Calculated properties

Compound, Symmetry, System, Theory, Remark, Result
β-Ga2O3, C2/m, "Ti on Ga's site next to a vacancy of Ga, charge +1, spin 1/2, on the Ga site with 4 O at a mean 1.84 Å and the Ga site with 4 O at a mean 1.84 Å, about C2 symmetry", DD-PBE0 on HSE06 geometries, the ground state is unsure; may be spin-contaminated, combined contribution of all gallium atoms to the net spin magnetisation -0.01 electrons; combined contribution of all oxygen atoms to the net spin magnetisation 0.98 electrons; combined contribution of all titanium atoms to the net spin magnetisation 0.03 electrons
3C-GaP, -, "tellurium atom occupying a phosphorus lattice site neighboring interstitial hydrogen, q = +1, S = 1/2, approximate Cs symmetry", HSE, this charge is never the stable one, combined contribution of all gallium atoms to the net spin magnetisation 0.47 electrons; combined contribution of all hydrogen atoms to the net spin magnetisation 0.20 electrons; combined contribution of all phosphorus atoms to the net spin magnetisation 0.32 electrons; combined contribution of all tellurium atoms to the net spin magnetisation 0.01 electrons